## Ag3Cu3Sn2 (Pm), [100] axis strained uniaxially by +3%
PBE results
strain energy: 1.810 meV atom⁻¹
uniaxial stress (tension positive): 0.994 GPa

## ordered Hf0.5Zr0.5O2 (P-4m2)
WC results
remark: doubtful: it includes the strain energy of another functional's geometry
formation enthalpy: -3.54 eV/atom

## LuYO2F2 (R3m)
r2SCAN results
remark: doubtful
directional harmonic mean hole mass ⟨1/m_h*⟩⁻¹: 3.608 m0

## Ti3Pt2CuAl6 (Imm2), (010) in-plane biaxial strain of +2%
LDA results
lattice parameter a: 3.918 Å
lattice constant b: 3.831 Å
cell parameter along the c axis: 23.74 Å
ρ: 7.075 g/cm³
⟨d_NN⟩: 2.669 Å
shortest Pt–X distance (X in the first shell): 2.597 Å